Simulation summary

[r²SCAN+rVV10] tetragonal La₂NiN₂ in I4/mmm, C dopant on a N site, site fraction 1/10: energy of substitution = 3.0 eV
[optB88-vdW] monoclinic silicon dioxide (SiO₂) in C2/m, Br dopant on an O site (site 4 of 8), site fraction 1/24 (remark: doubtful: it includes the strain energy of another functional's geometry): energy of substitution = 5.2 eV
[MACE-MPA-0 (machine-learned potential)] zincblende indium(III) phosphide in F4̄3m, Ir dopant on an In site, site fraction 1/16: energy of substitution = 0.6 eV
[LDA] Si2CGe in Pmm2, Sn substituting for Si (site 6 of 6), 1 in 24 (remark: doubtful: it includes the strain energy of another functional's geometry): energy of substitution = 1.2 eV
[PBEsol] Mo4GaSe8 in I-4m2, S substituting for Se (3-fold site), 1 in 16 (remark: doubtful: the cells may differ in a second way, such as a distortion that only some of them made, so their differences needn't come from the stated change): energy of substitution = -0.6 eV
[rVV10] rhombohedral Sc₂FeCo₃ in R3̄m, Hf dopant on a Sc site, site fraction 1/8 (remark: doubtful: it includes the strain energy of another functional's geometry): energy of substitution = 0.0 eV
[PET-MAD-S 1.6+D3(BJ) (machine-learned potential)] tetragonal AgGa₃As₂Se₂ in P4̄m2, Pb dopant on a Ga site (next to 2 As and 2 Se), site fraction 1/12: energy of substitution = 1.6 eV
[HSE06] tetragonal LiBiF₄ in I4₁/a, O dopant on a F site, site fraction 1/16: energy of substitution = 4.0 eV
[HSE06+D3(BJ)] triclinic TaW₃S₃Se₅ in P1, vanadium dopant on a W site (next to 1 S and 5 Se), site fraction 1/6 (remark: doubtful: it includes the strain energy of another functional's geometry): energy of substitution = 0.0 eV
[PBEsol] hexagonal CaHSBr in P6₃mc, Cl dopant on a Br site, site fraction 1/18: energy of substitution = -0.3 eV
[r²SCAN+D3(BJ)-ATM] trigonal sodium hexafluorostannate (Na₂SnF₆) in P3̄1m, Cl dopant on a F site, site fraction 1/36 (remark: doubtful: the cell isn't fully relaxed): energy of substitution = 2.5 eV
[SevenNet-l3i5 (machine-learned potential)] Ti2CrIr in P4/mmm, Ag substituting for Ir, 1 in 8: energy of substitution = 2.9 eV
[PBEsol] delta-Pd₂Al₃, Co dopant on a Pd site, site fraction 1/18: energy of substitution = 0.8 eV
[r²SCAN+rVV10] rhombohedral LiLa₂FeO₆ in R3̄, Bi dopant on a Fe site, site fraction 1/4 (remark: not the ground state): energy of substitution = 2.9 eV
[PBEsol] tetragonal TiPtAl₅ in P4/mmm, Ge dopant on an Al site (12-fold site), site fraction 1/20: energy of substitution = 0.5 eV
[HSE06] orthorhombic barium metaniobate (BaNb₂O₆) in Pbam, Re dopant on a Nb site, site fraction 1/8: energy of substitution = 5.2 eV
[PBEsol] orthorhombic InAlPAs in I2₁2₁2₁, Cd dopant on an Al site, site fraction 1/8: energy of substitution = 1.6 eV
[MS1] monoclinic Zr₆MoAg in C2/m, Pb dopant on a Mo site, site fraction 1/4 (remark: doubtful: it includes the strain energy of another functional's geometry): energy of substitution = -0.8 eV
[PET-OMat-S (machine-learned potential)] fergusonite lutetium tantalate in C2/c, Hf dopant on a Lu site, site fraction 1/4: energy of substitution = 1.6 eV
[LDA] tetragonal Rb₂GeCl₄Br₂ in I4/mmm, Te dopant on a Cl site, site fraction 1/16 (remark: doubtful: it includes the strain energy of another functional's geometry): energy of substitution = 3.1 eV
[WC] tetragonal BaZn₂Sb₂ in I4/mmm, Si dopant on a Sb site, site fraction 1/10 (remark: doubtful: it includes the strain energy of another functional's geometry): energy of substitution = 0.4 eV
[PBEsol] VNi2Ga in Fm-3m, Ti substituting for V, 1 in 8: energy of substitution = -1.1 eV
[HSE06] orthorhombic tungsten diphosphide (WP₂) in Cmc2₁, Zr dopant on a W site, site fraction 1/12: energy of substitution = -1.0 eV
[BLYP] triclinic Pb₆SSeTe₄ in P1, Sn dopant on a Pb site (next to 2 S and 4 Te), site fraction 1/18 (remark: doubtful: it includes the strain energy of another functional's geometry): energy of substitution = 0.4 eV
[HSE06] HP2-silicon disulfide in P2₁/c, Te dopant on a Si site (site 2 of 3), site fraction 1/12 (remark: doubtful: it includes the strain energy of another functional's geometry): energy of substitution = 3.2 eV
[r²SCAN+rVV10] triclinic Re₂SSe₂Te in P1̄, Cr dopant on a Re site (next to 3 Re, 1 S, 3 Se and 2 Te), site fraction 1/12 (remark: doubtful: it includes the strain energy of another functional's geometry): energy of substitution = -0.1 eV
[r²SCAN+rVV10] monoclinic BaSiP₂O₈ in C2/m, Mo dopant on a Si site, site fraction 1/4 (remark: doubtful: it includes the strain energy of another functional's geometry): energy of substitution = 3.5 eV
[PET-OMat-S (machine-learned potential)] cubic Fe₃Ir in Fm3̄m, Co dopant on a Fe site (next to 8 Fe), site fraction 1/24: energy of substitution = 0.1 eV
[PBEsol] CaSc2Pt3 in P4/mmm, Y substituting for Ca, 1 in 4: energy of substitution = -0.5 eV
[r²SCAN] tetragonal Ca₂Ag in I4/mmm, Mg dopant on an Ag site, site fraction 1/9: energy of substitution = 0.6 eV
[r²SCAN+D3(BJ)] orthorhombic La₂Pd₄Ga₃Si in C222, Hg dopant on a Ga site (4-fold site), site fraction 1/9 (remark: doubtful: it includes the strain energy of another functional's geometry): energy of substitution = 1.0 eV
[SG4] Cd3STe2 in P1, I substituting for Te (site 1 of 4), 1 in 8 (remark: doubtful: it includes the strain energy of another functional's geometry): energy of substitution = 0.3 eV